Q: What does PET-OMat-S (machine-learned potential) give for Mg2HgZn2Te5 (space group R3m) (remark: without LO-TO splitting)?
A: The top optical phonon is 269 cm⁻¹.

Q: What does LDA give for CsRbCdZn2O4 (space group #8)?
A: The energy of formation is -1.60 eV per atom.

Task: estimate the r2SCAN+rVV10 result for Pb4At5I3 (space group #8).
Answer: energy of formation -0.90 eV per atom

Q: What does rev-vdW-DF2 give for Sr4GeTeI2 (space group #10) (-3% uniaxial strain along [100])?
A: The energy relative to the unstrained cell is 4.131 meV/atom and the uniaxial stress, positive in tension is -1.129 GPa.

Q: What does LDA give for SiBiS3 (space group #162)?
A: The energy of formation is -0.55 eV per atom.

Q: What does MVS give for HfMoWO8 (space group #156)?
A: The computed band gap is 4.21 eV.

Q: What does r2SCAN give for Mg2ZnSSe2 (space group P3m1) (on the lattice of Cd2ZnSSe2)?
A: The lowest optical phonon at the zone centre (negative if imaginary) is 33.92 cm⁻¹.

Q: What does vdW-DF3-opt1 give for Y6BiO12 (space group #148) (-4.5% biaxial strain in the (11-20) plane)?
A: The density of states within about 0.4 eV of the Fermi level is 0.499 states/eV per atom, the energy relative to the unstrained cell is 45.14 meV/atom and the mean in-plane stress, positive in tension is -11.91 GPa.